Simulation summary

Ir(111) surface carrying 1.3 adsorbed fluorine atoms per nm², with no termination before adsorption, periodic surface cell, 0.76 nm² in area; r2SCAN+rVV10; no. of broken back bonds (whole cell): 0.0